formula & space group & case & method & remark & result \\
\hline
substrate-free TiO₂ film (tetragonal rutile, P42/mnm) with (101) orientation and 6 layers of cations & - & 2×1 cell, with 2 × (O added as a peroxide) on each face per 50 Å² cell & one-shot HSE06 on r2SCAN+rVV10 orbitals and geometries & not checked against measurements; these methods wrongly put other TiO2 phases below rutile & energy relative to the bulk rutile (P42/mnm) phase and free O2 at 0 K 377.6 meV per cation \\
diamond cubic Si & Fd-3m & As on Si's site next to C on Si's site, net spin 1 μB at charge 0 and 0 μB at charge -1 & r2SCAN + one-dimensional multiphonon theory with HSE06 coupling & the pair isn't bound at some charges; from an extrapolated curve; other routes probably dominate; such values missed their lab check badly, and real capture can be far faster & direct multiphonon capture cross-section at 300 K (hole capture at charge -1) 4.4e-20 cm² \\
SiGe:Al (F-43m, N_Al = 8.7×10²⁰ cm⁻³, 3.7% of Ge sites) & - & ordered alloy, periodic array of neutral dopants, at the undoped r2SCAN lattice, site symmetry -43m & r²SCAN & not checked against measurements & mean nearest-neighbor distance of Al 2.413 Å; displacement of Al from the lattice site 0.00 Å; mean nearest-neighbor distance of the replaced atom in the undoped host 2.402 Å \\
the reaction Al(CH3CH(CH2)CH3)3Br* + TiBr3* → Al(CH3CH(CH2)CH3)2Br* + Ti(CH3CH(CH2)CH3)Br3* on Al-terminated γ-TiAl(110) & - & - & harmonic transition-state theory on rev-vdW-DF2 & this method missed its lab check on barriers & log10 of the forward rate constant in s⁻¹ (200 °C, per site at unit coverages) 4.0; log10 of the forward rate constant in s⁻¹ (300 °C, per site at unit coverages) 5.4; log10 of the forward rate constant in s⁻¹ (400 °C, per site at unit coverages) 6.4; log10 of the backward rate constant in s⁻¹ (300 °C, per site at unit coverages) 2.2 \\
two-layer HfS₂ in antiparallel alignment with one layer translated half the way from AbC AcB to AbC BaC stacking & - & sites lettered from the bottom, anions in capitals & HSE06-D3(BJ) on r2SCAN+rVV10 geometries & not checked against measurements; sensitive to the layer spacing, which this method didn't relax & energy relative to AbC AcB stacking 18.30 meV per unit cell \\
SiOCH, modeled as methylated amorphous SiO₂ with 2.8 Si-CH₃ and 1.4 OH per nm² & - & dicarbonyl(cyclopentadienyl)(ethyl)ruthenium adsorbed on a full inhibitor layer of acetic acid (bound by AcOH + OH* → C2H3O2* + H2O; 0.7 per nm²), 1.45 nm² cell & optB88-vdW//r2SCAN+rVV10 & not checked against measurements; one patch of a glass that a learned potential made; the slab may have a lower form & molecular adsorption energy (negative if bound) -0.75 eV \\
an isolated pair of neutral Y and Cd atoms & - & lowest electronic state found, positive if the Cd end is positive & scalar-relativistic r2SCAN & - & dipole moment (0.7 Å apart) -5.20 D; dipole moment (0.8 Å apart) -4.56 D; dipole moment (0.9 Å apart) -4.76 D; dipole moment (1 Å apart) -5.29 D; dipole moment (1.1 Å apart) -5.84 D; dipole moment (1.2 Å apart) -6.29 D \\
gaseous GeFCl3 & - & name: trichlorofluorogermane & ωB97X-D3(BJ) & - & zero-point energy 0.188 eV; lowest harmonic wavenumber 136 cm-1; highest harmonic wavenumber 748 cm-1 \\
amorphous In-Ga-Zn-O (In:Ga:Zn = 1:3:2) & - & O atom (bonded to 1 In and 2 Ga; 2.91 Å from the defect) at an O vacancy holding one H (charge -1; as H on metal; the missing O was bonded to 1 Ga and 3 Zn; nearest metals Ga at 1.6 Å, Zn at 1.6 Å, Ga at 2.0 Å, Ga at 3.2 Å and Ga at 3.3 Å) & r²SCAN & not checked against measurements; a learned potential made the glass; it may ionize in a larger cell; metals trap two of the electrons, and in HSE06 such forms are almost never as stable as charge +1; without the cell's charged background, about 0.2 eV higher per unit of positive charge; with the core hole its sign may differ & initial-state O 1s binding-energy shift (relative to its element's mean in the defect-free film) -0.73 eV; initial-state O 1s binding-energy shift (relative to the same atom without the defect) -0.19 eV \\
threefold-coordinated Si atom with one dangling bond and three N neighbours, near the interface between Si₃N₄ and the polar faces of GaN & - & 5.1 Å into the amorphous Si3N4 from interface 2, the N face, (000-1), of GaN against Si3N4, total charge 0, reaction: Si-H + HF → Si-F + H2 & HSE06 & one path at one site in one model; not checked against measurements & forward barrier 1.75 eV; reverse barrier 0.75 eV; reaction energy (final less initial state) 1.00 eV \\
gaseous Ta(NH2)⁻ & - & anion of: amidotantalum & ωB97M-V//ωB97X-D3(BJ) & - & ground-state spin multiplicity 4 \\
bare (111)-oriented copper surface & - & ordered monolayer of the carboxylic acid C19H38O2 (R-COOH → RCOO* + ½ H2, R = octadecyl), 5.21 molecules per nm², 2 per cell & optB88-vdW on rev-vdW-DF2 geometries & this kind of calculation missed its lab check; such changes were mostly too negative; noisy by about 0.05 eV & change in work function on coating -0.99 eV \\